Simulation summary

Compound & Case & Theory & Remark & Energy with respect to the mean of the two adjacent charge states (positive means this state is never stable) [eV] \\
\hline
amorphous InGaZnO4 (cooled at 270 K/ps) & O vacancy (charge +1; the missing O was bonded to 2 In and 1 Ga; nearest metals In at 1.1 Å, In at 2.4 Å, Ga at 2.9 Å, Ga at 3.3 Å and Zn at 3.7 Å) & HSE06 hybrid DFT & not checked against measurements; a learned potential made the glass; the structure isn't a minimum in HSE06 & 0.78 \\